formula  space group  system  functional  remark  result
tetragonal intermetallic Al3Hf  I4/mmm  D022 structure  PBEsol + non-self-consistent spin-orbit coupling on rescaled r2SCAN geometries  not checked against measurements  bulk ballistic conductance per unit area along [001] at 300 K 0.471 ×10¹⁵ S/m²
zircon-type hafnium silicate  -  substitutional N impurity at the O site next to antisite Si on the Hf sublattice, in its lowest form at each charge  HSE  not checked against measurements  relaxation volume in charge state -1 with the Fermi level at the valence band maximum -4.4 Å3; ΔV_rel (q = -1, EF = EC) -8.4 Å3; strain derivative of the defect formation energy, dE_f/dε, for biaxial tension in the (001) plane, q = -1, EF at the VBM 241 meV/%; lowest slope of formation energy vs. tensile strain among defect orientations, uniaxial stress along [100], charge -1, Fermi level at the valence band maximum 60 meV/%; maximum strain derivative of the defect formation energy over orientations, uniaxial tension along [100], charge state -1, Fermi level at the VBM 169 meV/%
O3 adsorbed on graphite(0001)  -  coverage 0.77 per nm², intact  r2SCAN+rVV10  -  d_min(O_ads···C_surf), nonbonded 3.00 angstrom; largest Δd(O-O) on adsorption 0.024 angstrom
breaking of the In-P bond in a cluster model of InP, In(OH)2(H2O)-PH2, on reaction with HF in the aqueous phase  -  4 further explicit waters, etchant at 1 mol/L, a path on which the metal first binds the new group  ωB97M-V/SMD//B3LYP-D4  this method missed its lab check; includes the metal's uptake of water; the metal may hold too few waters  relative Gibbs energy of the post-reaction complex (25 °C, separated reactants as zero) -9.6 kJ mol⁻¹